First-principles data

EuHg₃ (space group No. 194), (0001) surface, 5.0-Å-thick slab by r2SCAN (remark: not the ground state) => surface energy 0.6 J/m²
Ga4SiO8 (space group C2/m), (001) surface, 15.1 Å film by r2SCAN => surface energy 1.6 J/m²
Sc4Zr5 (space group I4/mmm), (110) surface, 6.7 Å film by PET-OMAD-S (machine-learned potential) => surface energy 1.1 J/m²
MnRh₆Al₅ (space group No. 65), (010) surface, 18.9-Å-thick slab by PBEsol => surface energy 2.2 J/m²